Computed values

SiF2I(ads) → SiF2(ads) + I(ads) on HfSi(210) (Si termination, b < c < a setting) was studied in rev-vdW-DF2, where its Si-I distance in the transition state (breaking bond) equals 3.38 Å, its magnitude of the transition state's imaginary frequency (rigid slab) equals 47 cm-1, its net Bader charge on the adsorbate in the transition state equals -0.88 e and its zero-point correction to the forward barrier equals -0.01 eV.